Computed values

* PdPtSi(10-10) slab (space group P-62m, hexagonal), 16.7-Å-thick slab: GGA-PBEsol mean nearest-neighbor separation 2.419 Å, height difference between the highest and lowest nuclei in the film 15.14 Å, smallest interatomic separation 2.331 Å
* Heusler SnFe2Ti(110) slab, 4.2-Å-thick slab: GGA-PBEsol (remark: doubtful) mean nearest-neighbor separation 2.303 Å, height difference between the highest and lowest nuclei in the film 2.858 Å, smallest interatomic separation 2.206 Å
* ReMo(10-10) slab (space group R-3m, rhombohedral), 5.6-Å-thick slab: GGA-PBE mean nearest-neighbor separation 2.667 Å, height difference between the highest and lowest nuclei in the film 4.493 Å, smallest interatomic separation 2.628 Å
* L12 FeNi3(111) slab, 8.1-Å-thick slab: GGA-PBEsol mean nearest-neighbor separation 2.418 Å, height difference between the highest and lowest nuclei in the film 5.979 Å, smallest interatomic separation 2.396 Å
* Ge5C3(010) slab (space group Cm, monoclinic), 6.7-Å-thick slab: GGA-PBEsol mean nearest-neighbor separation 1.855 Å, height difference between the highest and lowest nuclei in the film 6.926 Å, smallest interatomic separation 1.313 Å
* CsCl-type PdLi(110) slab (space group Pm-3m, cubic), 8.3-Å-thick slab: GGA-PBEsol mean nearest-neighbor separation 2.529 Å, height difference between the highest and lowest nuclei in the film 6.818 Å, smallest interatomic separation 2.496 Å
* Na2CdCl4 (space group Pbam), (010) surface, 17.7 Å film: GGA-PBEsol mean nearest-neighbor separation 2.635 Å, height difference between the highest and lowest nuclei in the film 16.85 Å, smallest interatomic separation 2.518 Å
* CuW(100) slab (space group P4/nmm, tetragonal), 7.9-Å-thick slab: GGA-PBEsol mean nearest-neighbor separation 2.499 Å, height difference between the highest and lowest nuclei in the film 6.131 Å, smallest interatomic separation 2.461 Å
* MnP-type ZrTe (space group Pnma), (001) surface, 14.1 Å film: GGA-PBE mean nearest-neighbor separation 2.887 Å, height difference between the highest and lowest nuclei in the film 13.43 Å, smallest interatomic separation 2.836 Å
* ZnInAlO4 (space group R3m), (11-20) surface, 6.6 Å film: GGA-PBE mean nearest-neighbor separation 1.917 Å, height difference between the highest and lowest nuclei in the film 5.250 Å, smallest interatomic separation 1.778 Å
* Al2SrSi2(10-11) slab (space group P-3m1, trigonal), 13.0-Å-thick slab: GGA-PBEsol mean nearest-neighbor separation 2.603 Å, height difference between the highest and lowest nuclei in the film 10.83 Å, smallest interatomic separation 2.394 Å
* MoN(10-10) slab (space group P6_3/mmc, hexagonal), 12.4-Å-thick slab: GGA-PBE mean nearest-neighbor separation 2.134 Å, height difference between the highest and lowest nuclei in the film 11.32 Å, smallest interatomic separation 2.100 Å
* GaLiS2(100) slab (space group Pmn2_1, orthorhombic), 17.1-Å-thick slab: GGA-PBEsol mean nearest-neighbor separation 2.259 Å, height difference between the highest and lowest nuclei in the film 16.03 Å, smallest interatomic separation 2.143 Å
* TaC, (11-20) thin film, about 11 Å thick, with silicon in place of the outermost carbon: GGA-PBEsol mean nearest-neighbor separation 2.269 Å, thickness d from the bottommost to the topmost atom 10.36 Å, nearest-neighbour separation between a substitutional atom and the host film 2.695 Å
* CrB2, (11-20) thin film, about 7 Å thick, with vanadium in place of the outermost chromium: GGA-PBEsol mean nearest-neighbor separation 1.867 Å, thickness d from the bottommost to the topmost atom 6.022 Å, nearest-neighbour separation between a substitutional atom and the host film 2.163 Å
* PdRuGdSi2(100) slab (space group I-4m2, tetragonal), 6.1-Å-thick slab: GGA-PBE mean nearest-neighbor separation 2.522 Å, height difference between the highest and lowest nuclei in the film 4.427 Å, smallest interatomic separation 2.361 Å
* TiSb2(101) slab (space group I4/mcm, tetragonal), 6.6-Å-thick slab: GGA-PBE mean nearest-neighbor separation 2.789 Å, height difference between the highest and lowest nuclei in the film 5.231 Å, smallest interatomic separation 2.748 Å
* Ni3Nb(100) slab (space group Pmmn, orthorhombic), 8.4-Å-thick slab: r²SCAN mean nearest-neighbor separation 2.493 Å, height difference between the highest and lowest nuclei in the film 6.276 Å, smallest interatomic separation 2.420 Å
* MnMgK2F6(110) slab (space group C2/m, monoclinic), 6.2-Å-thick slab: GGA-PBE mean nearest-neighbor separation 2.081 Å, height difference between the highest and lowest nuclei in the film 5.700 Å, smallest interatomic separation 1.904 Å
* Al2InP3(100) slab (space group Imm2, orthorhombic), 8.0-Å-thick slab: GGA-PBE mean nearest-neighbor separation 2.385 Å, height difference between the highest and lowest nuclei in the film 6.521 Å, smallest interatomic separation 2.334 Å
* RhK2F6, (10-10) thin film, about 10 Å thick, with cesium in place of the outermost potassium: GGA-PBEsol mean nearest-neighbor separation 2.123 Å, thickness d from the bottommost to the topmost atom 8.631 Å, nearest-neighbour separation between a substitutional atom and the host film 2.855 Å
* TaTiGe2(010) slab (space group Amm2, orthorhombic), 6.0-Å-thick slab: LDA mean nearest-neighbor separation 2.579 Å, height difference between the highest and lowest nuclei in the film 4.366 Å, smallest interatomic separation 2.546 Å
* α-GeSe, isolated sheet, number of layers: 3: rev-vdW-DF2 mean nearest-neighbor separation 2.565 Å, thickness d from the bottommost to the topmost atom 13.69 Å, mean spacing of neighbouring layers 5.549 Å
* Sc2CaCO2(100) slab (space group I4/mmm, tetragonal), 3.9-Å-thick slab: GGA-PBE mean nearest-neighbor separation 2.100 Å, height difference between the highest and lowest nuclei in the film 3.890 Å, smallest interatomic separation 2.046 Å